zincite (zinc oxide), Mn(Zn) center, charge 0, spin 5/2, about C3v symmetry, nucleus: Zn with 4 O at 1.97 to 1.98 Å, 3.22 Å from the atom with the most spin, mean of 3 alike | PBEsol on HSE06 geometries (remark: the isotropic part lacks core polarization) | ⁶⁷Zn isotropic hyperfine interaction A_iso: 1.05 MHz | Zn-67 anisotropic HFCC A_dip (A∥ = A_iso + 2A_dip): 0.13 MHz
IGZO (P2/m, #10), W(Ga) center, Ga and Zn ordered in rows, charge +2, spin 1/2, about Cs symmetry, nucleus: Zn with 4 O at 1.92 to 2.06 Å, 3.3 Å from the atom with the most spin, mean of 2 alike | PBEsol on HSE06 geometries (remark: sensitive to the k-mesh; the isotropic part lacks core polarization) | ⁶⁷Zn isotropic hyperfine interaction A_iso: 0.14 MHz | Zn-67 anisotropic HFCC A_dip (A∥ = A_iso + 2A_dip): 0.08 MHz